With r²SCAN, we obtain for La2Sc2Mg15 (space group R-3m) a mean Bader basin volume (La) of 31.4 Å³, a mean Bader basin volume (Sc) of 20.2 Å³ and a mean Bader basin volume (Mg) of 22.2 Å³.
Calculations on YSc2Rh (space group Pnma) with r²SCAN yield a mean Bader basin volume (Y) of 20.2 Å³, a mean Bader basin volume (Sc) of 17.9 Å³ and a mean Bader basin volume (Rh) of 37.0 Å³.
Calculations on PdCr2O6 (space group Pnnm) with r2SCAN+U yield a mean Bader basin volume (Pd) of 10.7 Å³, a mean Bader basin volume (Cr) of 6.9 Å³ and a mean Bader basin volume (O) of 11.3 Å³.
With r2SCAN+U, we obtain for SrCaTiNbO6 (space group F-43m) a mean Bader basin volume (Sr) of 15.8 Å³, a mean Bader basin volume (Ca) of 12.9 Å³, a mean Bader basin volume (Ti) of 6.9 Å³, a mean Bader basin volume (Nb) of 9.1 Å³ and a mean Bader basin volume (O) of 13.1 Å³.
With r²SCAN, we obtain for CaMgSi2O6 (space group C2/c) a mean Bader basin volume (Ca) of 11.5 Å³, a mean Bader basin volume (Mg) of 5.5 Å³, a mean Bader basin volume (Si) of 2.8 Å³ and a mean Bader basin volume (O) of 17.0 Å³.
Calculations on Na4Ac3NpS8 (space group R-3m) with r2SCAN+rVV10 yield a mean Bader basin volume (Na) of 9.8 Å³, a mean Bader basin volume (Ac) of 24.4 Å³, a mean Bader basin volume (Np) of 21.7 Å³ and a mean Bader basin volume (S) of 35.5 Å³.
With r2SCAN+rVV10, we obtain for C10H5Ag2N3O4 (space group Cc) a mean Bader basin volume (Ag) of 22.6 Å³, a mean Bader basin volume (C) of 8.2 Å³, a mean Bader basin volume (O) of 15.6 Å³, a mean Bader basin volume (N) of 12.7 Å³ and a mean Bader basin volume (H) of 5.0 Å³.
With r²SCAN, we obtain for Zr6NiS2 (space group P-62m) a mean Bader basin volume (Zr) of 17.3 Å³, a mean Bader basin volume (Ni) of 19.1 Å³ and a mean Bader basin volume (S) of 21.5 Å³.
Calculations on Hf2NiSb (space group P2_1/m) with r²SCAN yield a mean Bader basin volume (Hf) of 15.5 Å³, a mean Bader basin volume (Ni) of 18.8 Å³ and a mean Bader basin volume (Sb) of 27.1 Å³.
Calculations on Tl3B3S10 (space group P-1) with r²SCAN yield a mean Bader basin volume (Tl) of 31.6 Å³, a mean Bader basin volume (B) of 3.5 Å³ and a mean Bader basin volume (S) of 25.4 Å³.
With r2SCAN+rVV10, we obtain for C8H8Cl4N4Pt (space group Cmce) a mean Bader basin volume (Pt) of 13.6 Å³, a mean Bader basin volume (C) of 9.5 Å³, a mean Bader basin volume (N) of 14.1 Å³, a mean Bader basin volume (H) of 5.3 Å³ and a mean Bader basin volume (Cl) of 28.5 Å³.
Calculations on MnWO4 (space group C2/c) with r2SCAN+U yield a mean Bader basin volume (Mn) of 10.7 Å³, a mean Bader basin volume (W) of 8.9 Å³ and a mean Bader basin volume (O) of 12.9 Å³.